We ran WC on Ta₃NbRu₄ in P4/mmm (remark: doubtful: it includes the strain energy of another functional's geometry) and found that its formation energy is -0.28 eV per atom.
We ran r2SCAN on Mn₆BSiGe in P-6 and found that its formation energy is -0.28 eV per atom.
When Ba3CaAg4Se2Te2F4 in I4mm is calculated with PBEsol, the formation energy is -1.98 eV per atom.
When Sr₃Cu₄Al₂ in C2/m is calculated with PET-OMat-S (machine-learned potential), the formation energy is -0.19 eV per atom.
We ran PBEsol on In₃Al₆BC₂ in C2/m and found that its formation energy is 0.08 eV per atom.
When CdWSe4 in Pnc2 is calculated with AM05 (remark: doubtful: it includes the strain energy of another functional's geometry), the formation energy is -0.14 eV per atom.
When Pt₂Sn₃ in R-3c is calculated with LDA (remark: doubtful: it includes the strain energy of another functional's geometry), the formation energy is -0.38 eV per atom.
We ran r2SCAN on Cd8Zn2SeS7Te2 in C2 and found that its formation energy is -0.74 eV per atom.
We ran SevenNet-0 (machine-learned potential) on Ti₄VGa₅ in P4/mmm and found that its formation energy is -0.47 eV per atom.
We ran PET-MAD-S 1.6 (machine-learned potential) on a sheet of 1T-TiS2 in P-3m1 (1 layer) (remark: doubtful: it includes the strain energy of another functional's geometry) and found that its formation energy is -1.51 eV per atom.
When FeSnPb in Ima2 is calculated with mBEEF (remark: doubtful: it includes the strain energy of another functional's geometry), the formation energy is 0.14 eV per atom.
When Sn8TeS7 in Cm is calculated with r2SCAN+rVV10, the formation energy is -0.50 eV per atom.
We ran r2SCAN on Pd₂Sn₂Te₅Se₃ in P1 (remark: doubtful: it includes the strain energy of another functional's geometry) and found that its formation energy is -0.16 eV per atom.
When Au3TaSe3S in R3m is calculated with rSCAN (remark: doubtful: it includes the strain energy of another functional's geometry), the formation energy is -0.38 eV per atom.
When Sn₂Te₃ in R-3m is calculated with r2SCAN+rVV10+SOC, the formation energy is -0.23 eV per atom.
We ran BEEF-vdW on Co₃Pt₅ in P4/mmm (remark: doubtful: it includes the strain energy of another functional's geometry) and found that its formation energy is -0.06 eV per atom.
When ScPd4Au in Cmmm is calculated with PET-OMAD-S (machine-learned potential), the formation energy is -0.60 eV per atom.
We ran r2SCAN on Nb₄W₃C₃N₄ in P3m1 and found that its formation energy is -0.73 eV per atom.
We ran AM05 on CuAgBiO₃ in Pc (remark: doubtful: it includes the strain energy of another functional's geometry) and found that its formation energy is -0.59 eV per atom.
We ran SCAN+rVV10 on Pd₂Au₅Ag₂ in C2/m (remark: doubtful: it includes the strain energy of another functional's geometry) and found that its formation energy is -0.11 eV per atom.
When Ti₅Mo in P-1 is calculated with MACE-MPA-0 (machine-learned potential), the formation energy is -0.03 eV per atom.
We ran PET-MAD-S 1.6+D3(BJ) (machine-learned potential) on an atomically thin sheet of BiSF in P3m1 (1-layer) and found that its formation energy is -1.31 eV per atom.
We ran GAM on Ag₂Cu₃ in P4/nmm (remark: doubtful: it includes the strain energy of another functional's geometry) and found that its formation energy is 0.09 eV per atom.
When Fe₂CoNiGe₈ in Immm is calculated with HSE06 (remark: doubtful), the formation energy is 0.17 eV per atom.